Cl-terminated Si(001)-(2×1), band of the antisymmetric Si-Cl stretch of Cl bonded to Si (2 modes per cell) at the reacting site after the step SiCl2(g) + Cl* → SiCl3* (at a surface Ge atom next to Si), 2.4 nm² cell
functional: rev-vdW-DF2
remark: the product may have lower forms
average length of the bonds undergoing the stretching vibration: 2.048 angstrom

SiO2 (amorphous, surface OH: 4.1 nm⁻²), band of the antisymmetric C-H stretch of CH3 bonded to N (the higher in wavenumber of 2 such; 4 modes per cell) at the reacting site after the step O-H* + SiMe2(NMe2)2 → O-SiMe(NMe2)2* + CH4, 1.5 nm² cell
functional: rev-vdW-DF2
remark: one small patch, and a learned potential made the glass; the product may have lower forms
average length of the bonds undergoing the stretching vibration: 1.101 angstrom